crystal, system, method, remark, result
amorphous Al₂O₃ with 7.2×10¹⁴ OH/cm², "MoCl5 adsorbed on a full inhibitor layer of pivalic acid (bound by tBuCOOH + OH* → C5H9O2* + H2O; 3.6 per nm²), less one molecule per cell,, slab cell with a surface area of 1.11 nm²", r2SCAN+rVV10, one patch of a glass that a learned potential made; the slab has a lower form, shortest distance from the molecule's Cl to the surface's H 2.44 Å; height of the precursor Mo atom above the topmost heavy atom of the undisturbed layer 0.5 Å; net Bader charge of the adsorbed molecule -0.02 e
amorphous Ta₂O₅ with 4.7×10¹⁴ OH/cm², "HfCl4 adsorbed on a full inhibitor layer of trimethoxy(propyl)silane (bound by Si(nPr)(OMe)3 + H* → SiC5H13O2* + CH4O; 1.6 per nm²), less one molecule per cell,, slab cell with a surface area of 1.27 nm²", r2SCAN+rVV10, one patch of a glass that a learned potential made; the slab has a lower form, shortest distance from the molecule's Cl to the surface's H 2.05 Å; shortest distance from the molecule's Hf to the surface's O 2.28 Å; height of the precursor Hf atom above the topmost heavy atom of the undisturbed layer 0.3 Å; net Bader charge of the adsorbed molecule -0.07 e
a-Si₃N₄ with 4.3 NH₂/nm² and 4.3 NH/nm², "MoO2Cl2 adsorbed on a full inhibitor layer of dichlorodimethylsilane (bound by SiMe2Cl2 + H* → SiC2H6Cl* + HCl; 2.6 per nm²), slab cell with a surface area of 1.16 nm²", r2SCAN+rVV10, one patch of a glass that a learned potential made; the slab has a lower form, shortest distance from the molecule's Cl to the surface's H 2.48 Å; shortest distance from the molecule's Mo to the surface's N 2.24 Å; height of the precursor Mo atom above the topmost heavy atom of the undisturbed layer -0.7 Å; net Bader charge of the adsorbed molecule -0.24 e
a-SiO₂ substrate with 4.1 Si-CH₃ sites per square nanometre, "MoCl5 adsorbed, slab cell with a surface area of 1.45 nm²", r2SCAN+rVV10, one patch of a glass that a learned potential made; the slab may have a lower form, shortest distance from the molecule's Cl to the surface's H 2.86 Å; net Bader charge of the adsorbed molecule 0.00 e